trigonal F6KLuPb (P31c) was studied in GGA-PBE, where its mean atomic volume equals 14.5 Å^3/atom.